Within PBEsol ΔSCF on HSE06 geometries, a Hf atom (bonded to 6 O at 1.95 to 2.29 Å; 2.4 Å from the defect's centre; 3.5 Å into the amorphous HfO2 from the interface) at an O vacancy (charge +2; 5.1 Å into the amorphous HfO2 from the interface) in a stack of a-HfO2/a-Al2O3 stack (remark: atoms' shifts narrowly missed their lab check; one small model of the interface; includes a wider rearrangement of the stack; the frozen core made Hf's shifts 21% too large in test molecules) is found to have a Hf 4f CLS vs. the same atom with the defect absent of 0.46 eV, a Hf 4f core-level shift in the initial-state approximation, with respect to the same atom in the absence of the defect of 0.44 eV and a ΔEB^final(Hf 4f), screening term only, vs. the same atom without the defect of 0.02 eV.
Within TASK, an N dangling bond bonded to two Si, close to the interface of Si3N4 on polar Al0.25Ga0.75N faces (1.8 Å into amorphous Si3N4 from interface 2 (N face, (000-1), of Al0.25Ga0.75N)) (remark: one site in one model; shallow levels aren't counted) is found to have a q(EF = E_VBM), Al0.25Ga0.75N of 0.00 e and a q(EF = E_CBM), Al0.25Ga0.75N of -1 e.
Within r2SCAN+rVV10, the band of the bend of OH bonded to two Zn (the higher in wavenumber of 2 such; one mode per cell) at the reacting site after the step O-H* + SiH3(NiPr2) → O-SiH3* + HNiPr2 on a-InGaZnO4 surface at a coverage of 6.9 OH/nm² (computational cell 1.2 nm² in area) (remark: not checked against measurements; one small patch, and a learned potential made the glass; the product may have lower forms) is found to have an IR band intensity per simulation cell (electric field along the surface normal) of 0.4 km/mol.
the reaction Si3H8* + Cl* → SiH3SiH2SiH2* + HCl* on Si-terminated PtSi(011) (axes b < a < c) precovered with 6.3 Cl per nm² (slab area 1.58 × 10⁻¹⁴ cm² per cell) was studied in harmonic transition-state theory on RPBE//rev-vdW-DF2 (remark: the layer rearranges into a higher form than its reference, and a lower one may exist), where its log10 of the site-normalized forward rate constant in s⁻¹ at unit coverages, 200 °C equals -16.2, its log10 of the site-normalized forward rate constant in s⁻¹ at unit coverages, 300 °C equals -11.4 and its log10 of the site-normalized forward rate constant in s⁻¹ at unit coverages, 400 °C equals -8.0.
Within HSE06 on r2SCAN geometries, an In atom (bonded to 6 O; 3.98 Å from the defect) at an O vacancy holding two H (charge +2; as one H on metal and a hydroxyl; the missing O was bonded to 2 In and 1 Ga; nearest metals Ga at 1.8 Å, In at 2.0 Å, In at 2.3 Å, In at 3.2 Å and In at 3.5 Å) in amorphous indium gallium zinc oxide with an atomic ratio of In:Ga:Zn = 10:1:1 (remark: such values missed their lab check, which had only other elements; a learned potential made the glass) is found to have a nuclear quadrupole interaction constant C_Q(¹¹⁵In) of -241 MHz.
Within r2SCAN+rVV10, aluminum and tantalum co-doped HfO2, antipolar orthorhombic phase (Pbca), at 6.25% and 6.25% of cation sites, respectively (epitaxial constraint: polar phase (001), biaxial strain 0%, orientation of lowest energy for this phase, 1 SQS, Hf28Al2Ta2O64) (remark: not checked against measurements) is found to have a relative energy with respect to the ferroelectric Pca2_1 film of 6.9 meV per formula unit.
the gas-phase proton-transfer reaction GeCl3OH + H2O → GeCl2(OH)2 + HCl was studied in CCSD(T)//ωB97X-D3(BJ) (remark: the same calculation in ωB97M-V missed its lab check on activation energies; its basis overbinds saddles with such heavy atoms, so the barrier is probably too low), where its enthalpy of activation at 298 K (singlet pathway, from separated reactants) equals 72.3 kJ/mol.
Within optB88-vdW//rev-vdW-DF2, Hf(cyclo[C(CH2)CHCHCHCH])(MeCp) adsorbed on Hf/N-terminated HfN(100) (remark: the same calculation in rev-vdW-DF2 missed its lab check; an adsorbate's ring lies on the surface, and has nearly left its metal) is found to have a formation energy, ΔE_form, using solid Hf, CH4 gas and H2 gas as references of 9.14 eV.